Calculated properties

When the Y(Al)–Vac(N) pair in aluminum nitride (charge +1, atom: Al with 3 N at 1.84 to 1.89 Å, 2.0 Å from the defect) is calculated with r2SCAN (remark: leaves out electrons in basins with no nucleus), the ground-state Bader charge of Al is 1.85 e and the defect-induced change in the Bader charge on aluminum is -0.55 e.
We ran r²SCAN on r²SCAN+rVV10 geometries on an Al atom (bonded to 3 I, and to O of the surface) of intact adsorbed AlI3 on α-cristobalite SiO2(101) with 4.9 single silanols per nm² (coverage 0.61 per nm²) and found that its ground-state Bader charge of Al is 2.23 e, its final-state partial charge on Al from Bader analysis, including the charge of the core hole is 1.74 e and its adsorbate Bader electron gain in the core-hole state (overstates charge transfer) is 0.14.
When the Si(Al)–Si(Al) pair in aluminum arsenide (charge 0) is calculated with r2SCAN, the mean Bader charge per atom for 2 Al atoms lying 4.4 Å from the defect center is 1.99 e, the QTAIM charge of a single Al atom 4.9 Å away from the defect centre is 1.99 e, the QTAIM charge of a single As atom 5.0 Å away from the defect centre is -1.99 e, the QTAIM charge of a single As atom 5.3 Å away from the defect centre is -1.68 e and the mean Bader charge per atom for 2 As atoms lying 5.5 Å from the defect center is -1.98 e.
We ran r2SCAN on vacancy-assisted aluminum migration in titanium disilicide (space group Cmcm, no. 63) (on Si's site, paired with a vacancy of Si, axes a < c < b) and found that its Bader charge on Al in the most stable configuration is 1.29 e, its magnetic moment of the aluminum atom in the minimum-energy configuration is 0 Bohr magnetons, its ground-state relaxation volume is -0.8 Å³, its minimum Al-Si distance in the ground state is 2.53 Å and its minimum Al-Ti distance in the ground state is 2.70 Å.
We ran r²SCAN on r²SCAN+rVV10 geometries on a surface Al atom (bonded to 8 Al, and to N of the adsorbate; 0.1 Å above the adsorbate-free surface's top heavy atom; one of 2 alike) beside intact adsorbed NO on bare Al(111) surface (coverage 0.91 per nm²) (remark: at best metastable, as a reacted form is lower) and found that its ground-state Bader charge of Al is 0.80 e and its final-state partial charge on Al from Bader analysis, including the charge of the core hole is -0.42 e.
When Al migration by the vacancy mechanism in HfC (space group Fm-3m) (on C's site, paired with a vacancy of C) is calculated with r2SCAN, the q_Bader(Al) at the transition state is 0.30 e, the transition-state aluminum magnetic moment is 0 Bohr magnetons, the transition-state relaxation volume is 18.9 Å³, the minimum Al-C distance at the transition state is 1.95 Å and the minimum Al-Hf distance at the transition state is 2.50 Å.
We ran r2SCAN on an added Al atom (bonded to 1 O at 1.78 Å and 4 N at 1.93 to 2.23 Å; in the electrode's outer plane) at Al on Ta's site (in the electrode's outer plane) in a stack of TaN(001)–amorphous HfO₂–TaN(001) junction with O added at an areal density of 4.8 nm⁻² (remark: one small model of the interface; the stack has a lower, rebuilt form) and found that its ground-state Bader charge of Al is 2.53 e.
We ran r2SCAN on aluminum interstitial in amorphous MgAl₂O₄ (charge 0, mean over cells) (remark: a learned potential made the glass) and found that its Q_Bader(Al) at the saddle point of the migration path is 0.53 e and its deformation energy of the glass at the diffusion transition state is 4.09 eV.